* Na<sub>10</sub>CaPdSc<sub>6</sub>O<sub>16</sub> in No. 12: r2SCAN enthalpy of formation -2.7 eV atom⁻¹
* LiAg<sub>3</sub>Te in No. 129: r²SCAN+rVV10 enthalpy of formation -0.3 eV atom⁻¹
* HfTiNb<sub>4</sub>O<sub>8</sub>N<sub>4</sub> in No. 12: HSE06 enthalpy of formation -2.3 eV atom⁻¹
* PtAuTe<sub>2</sub> in No. 160: r²SCAN+D4 enthalpy of formation -0.2 eV atom⁻¹
* AlWO<sub>4</sub> in No. 65: r²SCAN+U enthalpy of formation -2.7 eV atom⁻¹
* AcSb in Fm-3m: r2SCAN enthalpy of formation -1.5 eV atom⁻¹
* LiMgH<sub>3</sub> in No. 62: HSE06 enthalpy of formation -0.3 eV atom⁻¹
* Sr<sub>2</sub>TiWN<sub>4</sub> in No. 99: r2SCAN enthalpy of formation -1.1 eV atom⁻¹
* Sb2Se2S in Pnma: HSE06+D3 enthalpy of formation -0.3 eV atom⁻¹
* NaNbS2 in P63/mmc: r²SCAN+rVV10 enthalpy of formation -1.4 eV atom⁻¹
* Cr<sub>2</sub>TeO<sub>6</sub> in No. 136: r²SCAN+U enthalpy of formation -1.9 eV atom⁻¹
* Sc<sub>2</sub>TaReC<sub>4</sub> in No. 194: r2SCAN enthalpy of formation -0.6 eV atom⁻¹
* Ca2PtAg in Fm-3m: r²SCAN+rVV10 enthalpy of formation -0.6 eV atom⁻¹
* Sc<sub>4</sub>N<sub>3</sub> in No. 65: r2SCAN enthalpy of formation -1.9 eV atom⁻¹
* LiCu<sub>3</sub>Bi<sub>8</sub>Te<sub>2</sub> in No. 160: r²SCAN+rVV10 enthalpy of formation -0.1 eV atom⁻¹
* Li3BiTe in P4/nmm: r²SCAN+rVV10 enthalpy of formation -0.8 eV atom⁻¹